m-zirconia, zirconium-site germanium adjacent to zirconium-site hafnium (GeZr–HfZr), charge 0, atom: Hf with 7 O at 2.04 to 2.24 Å, part of the defect | r2SCAN ΔSCF (remark: such values missed their lab check, which had only other elements; the frozen core may make Hf's shifts 10 to 20% too large) | Hf 4f core-level shift with respect to Hf_Zr in the 0 charge state -0.04 eV | Hf 4f initial-state CLS vs. Hf_Zr (q = 0) -0.04 eV | final-state contribution to the Hf 4f core-level shift relative to Hf on the Zr site in charge state 0 0.00 eV